HSE06 at r2SCAN's lattice gives hydrogen in an interstitial position in ZrSiO4 (I41/amd) (-1 charge state, C_2h symmetry) a mean separation of the defect's hydrogen atom from 2 neighbouring silicon atoms of 1.613 angstrom.